Computed values

a zero-bias MIM junction of FE Hf0.5Zr0.5O2(001) (Pca2_1) with Mo(110) on both sides (8 cation planes thick, ordered alloy, bcc Mo strained to fit the film, abrupt single-domain model, polarization counted from cubic fluorite, with Sr in place of all the outermost cations and 1 O removed for each outermost cation at its top interface, polarized away from the top interface) was studied in r2SCAN+rVV10 (remark: not checked against measurements), where its top-interface CBO shift from the stoichiometric-interface value equals 0.66 eV.
Within PBEsol on r2SCAN+rVV10 geometries, (0001)-oriented wurtzite Al0.67Sc0.33N between short-circuited titanium-terminated TiN(111) electrodes (8 cation planes thick, ordered alloy with zigzag chains of the rarer cation, rock-salt TiN strained to fit the film, single domain, with 1/3 O added for each outermost cation at its top interface, polarized toward the top interface) (remark: not checked against measurements; the electrode is strained by up to 5.6%) is found to have a top-interface CBO shift from the stoichiometric-interface value of -0.21 eV.